Calculated properties

With r²SCAN, we obtain for the S-for-N substitution at a threefold N bonded to three Ga, close to the interface between Si3N4 and the polar faces of GaN (1.0 Å deep in GaN, interface 2, N-face (000-1) GaN/Si3N4) (remark: one site in one model; a metastable level in HSE06; the carrier is trapped on other atoms nearby; the same calculation in HSE06 missed its lab check) a thermodynamic charge-state transition energy (+1/0) from the valence band top of GaN of 0.39 eV.

With ωB97M(2) with measured sublimation enthalpies, we obtain for the reaction 1/2 [Cu(Me-amd)]2(g) + 1/2 H2(g) → Cu(s) + HMe-amd(g) (HMe-amd: N,N'-dimethylacetamidine, Me-amd: N,N'-dimethylacetamidinate) (remark: the same calculation in ωB97M-V missed its lab check) a reaction enthalpy at 298 K of -0.28 eV.